First-principles data

formula	system	theory	remark	result
an extra Mo atom in amorphous GeSe	charge +2, mean over cells' lowest sites	DFT (r2SCAN)	a learned potential made the glass	Bader charge of Mo 0.92 e; net spin moment 0.0 μB
additional molybdenum atom in the amorphous MgSiO₃ matrix	defect charge +4, energetically preferred site of each cell, arithmetic mean over cells	DFT (r2SCAN)	a learned potential made the glass	Bader charge of Mo 2.31 e; net spin moment 2 μB
adsorbate-free Mo (110) facet	surface Mo atom (bonded to 10 Mo, and to 2 C of the adsorbate; 0.1 Å above the adsorbate-free surface's top heavy atom) beside intact adsorbed RuCp2, adsorbed at an areal density of 0.89/nm²	r2SCAN on r2SCAN+rVV10 geometries	partly dissociated, with a bond stretched by over 18%	Bader charge of Mo (ground state) 0.24 e; Bader charge of Mo (with the core hole, counting its charge) -0.20 e
bare Al(111)	Mo atom (bonded to 6 F) of intact adsorbed MoF6, coverage 0.91 per nm²	r2SCAN on r2SCAN+rVV10 geometries	at best metastable, as a reacted form is lower	Bader charge of Mo (ground state) 2.48 e; Bader charge of Mo (with the core hole, counting its charge) 2.26 e; local spin moment of Mo (ground state) 1.68 μB; local spin moment of Mo (with the core hole) 2.39 μB; adsorbate's gain of Bader electrons with the core hole (which overstates the charge transfer) 1.02